Simulation summary

When Ba substituting for La in LaAlO3 (I4/mcm) (25% Ba) is calculated with PBEsol, the lattice constant a is 5.374 Å, the c-axis lattice parameter is 7.601 Å, the average of the 12 shortest interatomic distances from the doping site is 2.731 Å and the relative change in volume per atom is 1.803 %.

We ran r²SCAN on a neutral vacant Sb site (site 3 of 3) in Ga6AlSb7 (R3, no. 146) (28-atom supercell) (remark: doubtful: the moment doesn't fit the electron count, so bands are partly filled on this k-mesh) and found that its total magnetization of the cell is 0.500 μ_B and its maximum local spin moment is 0.050 μ_B.